Calculations on wurtzite Al$_{0.67}$Sc$_{0.33}$N with 2.08% Zn and 2.08% Hf on the cation sublattice (relaxed lattice parameters and positions (zero stress), one Al$_{30}$Sc$_{16}$HfZnN$_{48}$ SQS, no configurational averaging) with r2SCAN+rVV10 yield a mean Al bond length of 1.907 Å. Calculations on the P21/c monoclinic phase of Hf$_{0.5}$Zr$_{0.5}$O$_2$ with Al dopants on 6.25% of cation sites and Ta co-dopants on 6.25% (epitaxially strained to the (001) plane of the polar phase at +2% biaxial strain, in its own lowest-energy orientation, single Hf$_{14}$Zr$_{14}$Al$_2$Ta$_2$O$_{64}$ SQS) with r2SCAN+rVV10 yield a mean Al bond length of 1.942 Å and a mean Hf bond length of 2.122 Å.